Ga2AlPAs2 in No. 44 by DFT-PBE -> longitudinal speed of sound in a polycrystal 5.455 km/s, transverse speed of sound in a polycrystal 3.197 km/s, elastic Debye temperature 372.8 K
tetragonal rutile tin(IV) oxide, -1.5% uniaxial strain along [001] by DFT-PBEsol -> mean electron effective mass 0.19 m_e; vs expt.: unstrained SnO2 (P42/mnm): electron mass 0.3 m_e (density-of-states)